DFT results

Calculations on a two-dimensional structure of SnSb2Te4 (isotropic in-plane strain of +1.6%) with DFT (LDA) yield an energy difference ΔE with respect to the unstrained lattice of 4.001 meV per atom and a mean normal membrane stress (tension positive) of 1.701 N/m. Calculations on trigonal Ge3Si (space group #156) ([1-100] axis strained uniaxially by +1.2%) with Tersoff (force field) yield an energy difference ΔE with respect to the unstrained lattice of 1.415 meV per atom and a tension-positive uniaxial stress of 1.721 GPa. With CHGNet 0.3.0 (machine-learned potential), we obtain for cubic perovskite BaNbO3 ([110] axis strained uniaxially by -0.75%) an energy difference ΔE with respect to the unstrained lattice of 0.312 meV per atom and a tension-positive uniaxial stress of -0.876 GPa. With SevenNet-0+D3(BJ) (machine-learned potential), we obtain for monoclinic Ru2SnSeS2 (space group #7) (+2% (010) biaxial strain) an energy difference ΔE with respect to the unstrained lattice of 4.551 meV per atom and an average in-plane normal stress (+ tensile, − compressive) of 2.082 GPa.